## indium-gallium-zinc-oxygen glass (14.3 at.% In, 14.3 at.% Ga, 14.3 at.% Zn and 57.1 at.% O), nickel incorporated on the indium site, E_F = E_VBM, μ_Ni = E(fcc Ni), μ_In = E(tetragonal In), energies per atom, average over sites
r2SCAN meta-GGA results
remark: the same calculation in HSE06 failed its lab check; a learned potential made the glass
formation energy (charge +1): 2.36 eV
formation energy (charge 0): 2.49 eV
formation energy (charge -1): 3.45 eV

## non-crystalline Sn33.33O66.67, V_O, mean over sites, Fermi level at the valence band's top, against O2 molecules
HSE06 hybrid DFT results
remark: this method failed its lab check; a learned potential made the glass; only 2 of 6 sites gave a value; the carrier often lies away from the defect
formation energy (charge -2): 9.24 eV